compound & symmetry & method & lattice parameter along the a axis [Å] & lattice parameter c [Å] & crystal density [g/cm3] & average nearest-neighbor distance ⟨d$_{NN}$⟩ [Å] & shortest center-to-vertex distance in the S coordination polyhedron [Å] & largest S–ligand distance in the first coordination shell [Å] & experiment \\
\hline
ZnS & P3m1, No. 156 & r2SCAN & 3.810 & 31.13 & 4.134 & 2.333 & 2.333 & 2.337 & ZnS (hexagonal, P63mc): density = 4.09 g/cm³ \\